First-principles data

BiO2 (C2/c), -1.5% biaxial strain in the (100) plane by PBEsol -> directionally averaged hole effective mass (harmonic mean) 1.880 m_e, energy relative to the unstrained structure 3.846 meV atom⁻¹, avg. in-plane stress (+ = tension) -2.620 GPa